Calculated properties

r2SCAN+rVV10 gives melt-quenched amorphous In0.87W0.13O1.69 (remark: a learned potential made the glass) a density of 7.022 g/cm^3, an elastic modulus (E) of 99.6 GPa, a mean coordination of the cations of 5.66, an average bond length of 2.124 angstrom and a ΔEf of -1.88 eV atom⁻¹.

r2SCAN+rVV10 gives amorphous Hf85Ti8Ta7 oxide (remark: a learned potential made the glass) a density of 8.881 g/cm^3, an elastic modulus (E) of 146 GPa, a mean coordination of the cations of 6.24, an average bond length of 2.084 angstrom and a ΔEf of -3.64 eV atom⁻¹.

r2SCAN+rVV10 predicts that melt-quenched amorphous Ge18Te82 (remark: a learned potential made the glass) has a density of 5.471 g/cm^3, an elastic modulus (E) of 20.3 GPa, an average CN of 2.52, an average bond length of 2.732 angstrom and a ΔEf of 0.0839 eV atom⁻¹.

r2SCAN+rVV10 gives melt-quenched amorphous Hf0.31Ti0.27Zr0.27Y0.15O1.925 (remark: a learned potential made the glass) a density of 6.396 g/cm^3, an elastic modulus (E) of 137 GPa, a mean coordination of the cations of 6.33, an average bond length of 2.111 angstrom and a ΔEf of -3.64 eV atom⁻¹.

r2SCAN+rVV10 gives melt-quenched amorphous Si0.64Al0.19Li0.17O1.65 (remark: a learned potential made the glass) a density of 2.385 g/cm^3, an elastic modulus (E) of 72.4 GPa, a mean coordination of the cations of 4.00, an average bond length of 1.727 angstrom and a ΔEf of -2.96 eV atom⁻¹.

a learned potential predicts that melt-quenched amorphous Ge12.5S28.1Sb25Se34.4 has a density of 4.206 g/cm^3, a number of atoms per unit volume of 33.47 atoms/nm³ and a mean coordination number (MCN) of 2.553.

r2SCAN+rVV10 gives melt-quenched amorphous Ge10Se11Si11Te68 (remark: a learned potential made the glass) a density of 5.010 g/cm^3, an elastic modulus (E) of 19.1 GPa, an average CN of 2.50, an average bond length of 2.616 angstrom and a ΔEf of 0.00297 eV atom⁻¹.

r2SCAN+rVV10 gives melt-quenched amorphous Ti0.89Si0.11O2 (remark: a learned potential made the glass) a density of 3.675 g/cm^3, an elastic modulus (E) of 106 GPa, a mean coordination of the cations of 5.40, an average bond length of 1.909 angstrom and a ΔEf of -3.24 eV atom⁻¹.